Calculations on hexafluorobutadiene adsorbed on a free monolayer of h-BN (coverage 0.74 per nm², intact) with r2SCAN+rVV10 (remark: not checked against measurements) yield an E_ad (negative values indicate attraction to the surface) of -0.48 eV.
Calculations on P42/nmc-phase ZrO2 whose cation sites are 6.25% Sc and whose O sites are 1.56% vacant, the vacancies compensating the dopant (Zr30Sc2O63 SQS supercell, one configuration, matched to the polar phase's (111) plane at 0% biaxial strain, own lowest-energy orientation) with HSE06 on r2SCAN+rVV10 geometries (remark: not checked against measurements) yield a computed bandgap (counting any defect levels) of 5.6 eV.
Calculations on subsurface interstitial H under the Ru(0001) surface (the most weakly bound atom of an adsorbed layer of 15.7 H atoms/nm² (9 per cell), with the others left on the surface, most stable site 2.15 to 4.3 Å deep) with rev-vdW-DF2 yield a vertical offset of H above the highest atoms of the clean substrate of -3.14 Å, a distance between H and the closest Ru atom of 1.92 Å, a minimum separation between this H and the remaining H adatoms of 4.26 Å and a q_Bader(H) of -0.18 e.
Calculations on an inhibitor layer of trimethoxy(propyl)silane (bound by Si(nPr)(OMe)3 → SiC5H13O2* + CH2O* + ½ H2) on bare (110) face of molybdenum (1.54 nm² supercell) with rev-vdW-DF2//r2SCAN+rVV10 (remark: r2SCAN+rVV10 missed its lab check on layers' densities and losses; the first product reacted further) yield a reaction energy per added molecule from 0 to 0.7 per nm² of -2.66 eV, a reaction energy per added molecule from 0.7 to 1.3 per nm² of -2.41 eV and a reaction energy per added molecule from 1.3 to 2 per nm² of -1.20 eV.
Calculations on a two-atom system of uncharged As and La in free space (lowest state found, E(AB) − E(A) − E(B)) with scalar-relativistic Hartree-Fock (remark: not checked against measurements) yield a V(r = 0.3 Å) of 10829.3 eV, a V(r = 0.35 Å) of 7359.1 eV, a V(r = 0.4 Å) of 5063.4 eV, a V(r = 0.45 Å) of 3568.7 eV, a V(r = 0.5 Å) of 2605.4 eV and a V(r = 0.6 Å) of 1487.6 eV.
With transition-state theory on r2SCAN+rVV10, we obtain for the etch step (*O)3Si(OH) + HF(g) + H2O(g) → (*O)2SiF(OH) + *OH + H2O(g) (HF breaking the Si-O back bond, with H2O as the proton's relay) on amorphous SiO2 with 4.1 OH per nm² (at a site where one Si atom starts bonded to O at 1.59, O at 1.61, O at 1.64, O at 1.65 Å, 1.45 nm² cell) (remark: this method missed its lab check on barriers; one patch of a glass that a learned potential made; one site of one small amorphous model; the surface is metastable, as it has a lower form) a log10 of the unimolecular rate constant in s⁻¹ at 25 °C, adsorbed state to transition state of -4.0, a log10 of the unimolecular rate constant in s⁻¹ at 250 °C, adsorbed state to transition state of 2.4 and a log10 of the unimolecular rate constant in s⁻¹ at 600 °C, adsorbed state to transition state of 5.9.
Calculations on Sn on Ru's site in amorphous Ru37Ta37N26 (mean over sites) with RPBE on r2SCAN geometries (remark: not checked against measurements; a learned potential made the glass; only 1 site gave a value; sites were chosen for an easy hop of the host's atom) yield a vacancy binding energy, E_b, with a neighbouring Ru vacancy (positive if attractive) of -0.26 eV.
Calculations on a two-atom system of uncharged Nb and Re in free space (b = 0 trajectory on the lowest electronic state found, as a function of relative translational energy) with scalar-relativistic ωB97M-V (remark: not checked against measurements; lacks spin-orbit coupling, which matters here) yield a distance of closest approach at 1 eV of 1.670 Å, a distance of closest approach at 3 eV of 1.621 Å, a distance of closest approach at 10 eV of 1.512 Å, a distance of closest approach at 30 eV of 1.361 Å and a distance of closest approach at 100 eV of 1.149 Å.
Calculations on a Hf atom (bonded to 1 H at 1.95 Å, 5 O at 2.01 to 2.50 Å and 1 N at 2.52 Å; bonded to the added H; 2.6 Å into the monoclinic HfO2(010) from the electrode's outer plane) at H on O's site (1.8 Å into the monoclinic HfO2(010) from the electrode's outer plane) in a stack of metal-insulator-metal stack of monoclinic (010) HfO2 with (001) TiN electrodes with r2SCAN (remark: one small model of the interface; the stack has a lower, rebuilt form) yield a ground-state net Bader charge on the hafnium atom of 2.61 e and a core-hole-induced increase in on-site electron occupation for bands within about 1 eV of E_F of 0.64.
With r2SCAN+rVV10, we obtain for a shorted ferroelectric capacitor with P4mm BaTiO3(001) meeting the terminal Ir plane of IrAl(001) at both interfaces (16 cation planes thick, ending in TiO2 below and BaO above, CsCl-type IrAl strained to fit the film, abrupt single-domain model) (remark: not checked against measurements) a minimum in-plane principal strain applied to the electrode to match the film (positive for tension) of -6.2 % and a principal strain ε_max of the electrode constrained to the film lattice (negative if compressive) of -6.2 %.
With HSE06 on r2SCAN geometries, we obtain for an O atom (bonded to 1 Ga and 2 Zn; 3.69 Å from the defect) at an O vacancy holding two H (charge +2; as one H on metal and a hydroxyl; the missing O was bonded to 1 In, 1 Ga and 1 Zn; nearest metals Ga at 1.8 Å, In at 2.1 Å, Zn at 2.6 Å, Ga at 3.1 Å and Zn at 3.8 Å) in amorphous InGaZnO4 of low density (4.75 g/cm³) (remark: such values missed their lab check; a learned potential made the glass) a C_Q (e²qQ/h) of ¹⁷O of 4.71 MHz.
With r2SCAN+rVV10, we obtain for RuCpEt(CO)2 adsorbed on TiN(111), with a full layer of NH in the places of the next N (molecular adsorption, coverage 1.08 nm⁻²) (remark: an idealized termination) a Bader net charge on the adsorbed molecule or its fragments of -0.02 e and a work function change upon adsorption of 0.28 eV.
Calculations on N on the O site in zircon-type hafnium silicate (charge -1, Cs symmetry, local vibrational mode: the highest of 2, mainly a stretch of Si-N) with RPBE at r2SCAN's lattice (remark: its lab check passed, but had no case like this; may lie within the host's longitudinal optical band) yield a harmonic wavenumber ν̃ of 1137 cm⁻¹.
With rev-vdW-DF2//r2SCAN+rVV10, we obtain for the reaction PH2* → PH* + H* (decomposition of an adsorbed fragment; the group's H moves to a surface Si atom that is two bonds from its site, and its P atom bonds to a surface Ge atom that is two bonds from its site) at the two atoms of one dimer (Si-PH2 and Si-H) on otherwise clean Si(001)-(2×1) with one Ge substituent in the nearest equivalent top site unbonded to the site (2.36 nm² surface cell) (remark: r2SCAN+rVV10 missed its lab check on barriers; a bare dimer is flat rather than buckled in some state; a spin crossing wasn't calculated; its electronic state is in doubt) a reverse activation energy of 0.76 eV.
With PBEsol + defect scattering theory, we obtain for the Ca self-interstitial in calcium disilicide (No. 166) (remark: not checked against measurements) a direction-averaged residual resistivity per atomic percent in the dilute limit of 19.7 μΩ cm per at.%.
With r2SCAN+rVV10 on rescaled r2SCAN geometries, we obtain for B trapped at a vacancy in Rh (Fm-3m) (B next to 5 Rh, including the vacancy's formation, B taken from B2H6 with release of H2) (remark: not checked against measurements) a heat of solution without zero-point correction of 1.16 eV and a ZPE-corrected solution energy (ZPE from r2SCAN) of 0.81 eV.
With PBEsol, we obtain for vacancy-compensated Eu-doped Hf0.5Zr0.5O2 (monoclinic, P21/c) with 6.25% Eu on cation sites and 1.56% vacancies on O sites (cell and ions relaxed to zero stress, single Hf15Zr15Eu2O63 SQS cell) (remark: not checked against measurements) a shortest edge length of the pseudo-cubic unit cell of 5.142 Å, a median of the three pseudocubic lattice parameters of 5.214 Å and a longest edge of the pseudocubic cell of 5.305 Å.
Calculations on SiH3 adsorbed on Ir(111), with a quarter layer of O in fcc hollows (2×2) (coverage 0.98 per nm², intact) with rev-vdW-DF2 (remark: not checked against measurements; at best metastable, as a reacted form is lower in r2SCAN+rVV10) yield an E_ad (negative values indicate attraction to the surface) of -2.75 eV.
With DD-RSH-CAM, we obtain for Pt on the Al site in 2H-aluminum nitride (remark: spin-orbit coupling matters here, and is left out; less sure for a partly filled d or f shell) an ε(0/−) − E_v of 3.39 eV, an E_c − ε(0/−) of 3.01 eV, an ε(−/2−) − E_v of 4.25 eV, an E_c − ε(−/2−) of 2.14 eV, an ε(2−/3−) − E_v of 5.02 eV and an E_c − ε(2−/3−) of 1.38 eV.
With r2SCAN-D4//ωB97X-D3(BJ), we obtain for the product complex of the gas-phase ligand exchange Ru(CH3)Cp(CO)2 + BH3 → RuHCp(CO)2 + BH2CH3 (singlet) (remark: not checked against measurements) an enthalpy at 298 K with respect to the infinitely separated reactants of -115.3 kJ mol⁻¹.
Calculations on the gas-phase reaction Ca(Me-amd)2 + H2O → Ca(OH)(Me-amd) + HMe-amd (Me-amd: N,N'-dimethylacetamidinato) with PBE0-D3(BJ) (remark: not checked against measurements; the saddle lies below the separated products; the reactants first form a complex; the barrier from the reactants' complex may be much higher) yield a Δ‡H (one step, 298 K, from separated reactants) of -69.4 kJ mol⁻¹ and an entropy of the transition state relative to the separated reactants at 298 K and 1 bar, single step of -147 J/(mol K).
Calculations on the gas-phase dissociative ionization e⁻ + Pt(CO)2(NCMe) → Pt(CO)(NCMe)⁺ + CO + 2 e⁻ (NCMe: acetonitrile) with ωB97M-V//ωB97X-D3(BJ) (remark: not checked against measurements; far from the other functionals) yield a thermochemical onset at 0 K of 8.12 eV.
With r2SCAN+rVV10, we obtain for a shorted capacitor of polar (Pca21) ZrO2 (111) between Si-ended NiSi2(111) electrodes (6 cation planes thick, fluorite-type NiSi2 strained to fit the film, abrupt single-domain model, polarization counted from cubic fluorite) (remark: not checked against measurements) a minimum in-plane principal strain applied to the electrode to match the film (positive for tension) of -5.6 % and a principal strain ε_max of the electrode constrained to the film lattice (negative if compressive) of -3.1 %.
With RPBE//rev-vdW-DF2, we obtain for an adlayer of NO on Ni-terminated δ-Ni2Si(100) (axes b < a < c) (1.05 nm² cell) (remark: not checked against measurements; the surface itself rearranges; at best metastable in rev-vdW-DF2) a ΔE_ads per adsorbate (mean, 15.3 nm^-2, negative = exothermic) of -0.51 eV.
Calculations on molybdenum interstitial in amorphous SiOCN with 11% hydrogen (charge state 0, averaged over cells) with r2SCAN+rVV10 on r2SCAN geometries (remark: not checked against measurements; the glass is a bond-switching model; a lower path may be missing; an electronic state is unsure) yield an E_m (10 Å, from lowest-energy site) of 2.77 eV.
With r2SCAN+rVV10, we obtain for a free-standing (101) film of 8 cation layers cut from polar orthorhombic (Pca21) HfO2 (polar axis c, 1×2 cell, with 1 × (O²⁻ added on the positive face and O²⁻ taken off on the negative face) per 73 Å² cell) (remark: not checked against measurements) a mean cation–anion bond length in cation layer 1 (numbered from the positively polarized face) of 2.039 Å, a mean cation–anion bond length in cation layer 2 (numbered from the positively polarized face) of 2.116 Å, a mean cation–anion bond length in cation layer 3 (numbered from the positively polarized face) of 2.131 Å, a mean cation–anion bond length in cation layer 4 (numbered from the positively polarized face) of 2.131 Å, a mean cation–anion bond length in cation layer 5 (numbered from the positively polarized face) of 2.132 Å and a mean cation–anion bond length in cation layer 6 (numbered from the positively polarized face) of 2.131 Å.
Calculations on an O atom (bonded to 4 In; 3.07 Å from the defect) at interstitial H (charge -1; as H on metal; nearest metals In at 1.9 Å, In at 2.0 Å, In at 2.2 Å, In at 3.2 Å and Zn at 3.3 Å) in amorphous indium-zinc oxide (5:1 In:Zn) with HSE06 on r2SCAN geometries (remark: such values missed their lab check; a learned potential made the glass; usually not the lowest form at this charge) yield a C_Q (e²qQ/h) of ¹⁷O of 3.47 MHz.
Calculations on solid W(C6H9)(C5H5)(CO)2 (C6H9 has SMILES C1=CCCC[CH-]1) (hypothetical molecular crystal, P21/c, primitive cell containing 4 f.u., structure prototype: the Cr analog) with r2SCAN+rVV10//rev-vdW-DF2 (remark: the same calculation in rev-vdW-DF2 missed its lab check on differences between like compounds) yield a ΔE_sub (static, no vibrations) of 118.9 kJ mol⁻¹ and a Δ_subH at 298 K (approximated by static Δ_subE − 2RT) of 113.9 kJ mol⁻¹.
With ωB97M-V//ωB97X-D3(BJ), we obtain for the gas-phase dissociative electron attachment e⁻ + Pt(cod) → Pt⁻ + cod (cod: 1,5-cyclooctadiene) (remark: not checked against measurements) a thermochemical onset at 0 K of 0.49 eV.
With B2GP-PLYP-D3(BJ)//ωB97X-D3(BJ), we obtain for the dissociative attachment process e + TiH3Cl → Cl⁻ + TiH3 in the gas phase (remark: not checked against measurements) a thermochemical onset at 0 K of 0.99 eV.
With B2GP-PLYP-D3(BJ)//ωB97X-D3(BJ), we obtain for dissociative ionization of gaseous CoO(OH)2 by electron impact to give CoO(OH) + OH⁺ + 2 e⁻ (remark: not checked against measurements; the double hybrid and the other functionals disagree) a thermochemical onset at 0 K of 14.26 eV.
With r2SCAN, we obtain for a H–N defect pair (H_{i}–N_{i}) in c-silicon (charge 0, C1 symmetry, local vibrational mode: the 4th highest of 4) (remark: the structure may be metastable in r2SCAN) an isotopic shift in harmonic frequency on replacing the defect's ¹⁴N with ¹⁵N of -5.7 cm⁻¹.